Calculated properties

formula, case, functional, remark, result
low-density non-crystalline InGaZnO₄ (mass density 5.53 g/cm³), "Ga atom (bonded to 5 O at 1.88 to 2.00 Å), no defects, quench #3", HSE06 on r2SCAN geometries, "such values missed their lab check; a learned potential made the glass; the sign means little, as η is near 1", ⁷¹Ga quadrupole coupling C_Q (eQV_zz/h) -10.9 MHz
amorphous form of Ga₂O₃, "Ga atom (bonded to 4 O at 1.82 to 1.97 Å), no defects, quench #2", r2SCAN, such values missed their lab check; a learned potential made the glass, ⁷¹Ga quadrupole coupling C_Q (eQV_zz/h) 24.1 MHz; quadrupolar asymmetry 0.74